First-principles data

Within HISS, a Si dangling bond (backed by two Si and one Ge) with added H near the interface of nitrided SiO2 on Si0.75Ge0.25(110) strained to Si (located in Si0.75Ge0.25, interface 2 at a distance of 1.0 Å) (remark: one site in one model; a lower structure may be missing; the same calculation in HSE06 missed its lab check) is found to have a hydrogen binding energy (positive when bound, relative to the free atom) for a charge-conserving reaction at q = 0 of 3.49 eV, a binding energy relative to an isolated H atom (positive if bound) with the Fermi level at the valence band maximum of Si0.75Ge0.25 of 3.49 eV, an E_bind(H) (isolated-atom reference, exothermic positive, E_F at midgap of Si0.75Ge0.25) of 3.49 eV and a binding energy with respect to free atomic hydrogen for a Fermi level at the Si0.75Ge0.25 conduction-band edge (positive means favourable) of 3.30 eV. Within HSE06, N replacing O, plus added H, near the interface of an amorphous SiO2 layer on amorphous InGaZnO4 (within non-crystalline InGaZnO4, 6.3 Å from interface no. 2) (remark: one site in one model; not checked against measurements) is found to have a hydrogen binding energy (positive when bound, relative to the free atom) for a charge-conserving reaction at q = 0 of 4.34 eV and a H binding energy with E_F at the conduction band edge of a-InGaZnO4 (free-atom reference, positive = bound) of 3.80 eV. N on O's site with added H near the interface of amorphous HfO2 on amorphous In3GaZn2O8 (0.5 Å into the amorphous In3GaZn2O8 from interface 1) was studied in r²SCAN (remark: one site in one model; not checked against measurements), where its hydrogen binding energy (positive when bound, relative to the free atom) for a charge-conserving reaction at q = 0 equals 4.58 eV. Within HSE06, near-interfacial V_O defect with one H atom added, a-HfO2 on a-SiO2, model #2 (within non-crystalline HfO2, 0.3 Å from interface no. 1) (remark: one site in one model; a lower structure may be missing; the passivant doesn't stay bonded at the defect; an unsure charge correction; not checked against measurements) is found to have an E_bind of H (isolated-atom reference, positive = stable against loss of the atom), E_F at the amorphous HfO2 VBM of 5.12 eV. Within r²SCAN, a Si vacancy–H complex near the Si3N4/Si(001) interface (3.8 Å from interface 1 on the Si side) (remark: one site in one model; the defect moves or rebonds away from this site; includes a wider rearrangement of the stack; the carrier is trapped on other atoms nearby; the passivant doesn't stay bonded at the defect; not checked against measurements) is found to have a binding energy relative to an isolated H atom with the Fermi level at the Si valence band maximum (positive = bound) of 2.99 eV. a Ga vacancy with added H near the interface of amorphous HfO2 on amorphous InGaZnO4 (within non-crystalline InGaZnO4, 1.0 Å from interface no. 1) was studied in r²SCAN (remark: one site in one model; includes a wider rearrangement of the stack; not checked against measurements), where its hydrogen binding energy (positive when bound, relative to the free atom) for a charge-conserving reaction at q = 0 equals 4.32 eV and its hydrogen binding energy (positive when bound, relative to the free atom) for a charge-conserving reaction at q = -1 equals 3.32 eV. Within r²SCAN, an O vacancy with added H near the interface of Al2O3 on GaN(0001) (1.1 Å into the amorphous Al2O3 from interface 1, the Ga face, (0001), of GaN against Al2O3) (remark: one site in one model; includes a wider rearrangement of the stack; not checked against measurements) is found to have a hydrogen binding energy (positive when bound, relative to the free atom) for a charge-conserving reaction at q = +1 of 3.57 eV and a binding energy with respect to free atomic hydrogen for a Fermi level at the GaN conduction-band edge (positive means favourable) of 2.97 eV.